{"formula": "Mg2Ti3O8", "sg": "C2/m", "xc": "r2SCAN meta-GGA", "density [g/cm3]": 3.72, "cohesive energy (E_coh) [eV/atom]": 6.29}
{"formula": "Ca2OF2", "sg": "P-3m1", "xc": "r2SCAN meta-GGA", "density [g/cm3]": 3.28, "formation energy ΔE_cp relative to the most competing phases [meV atom⁻¹]": 62, "cohesive energy (E_coh) [eV/atom]": 5.53}